* CdRhSi2 [P4/nmm]: GGA-PBEsol calculated E_g 0.00 eV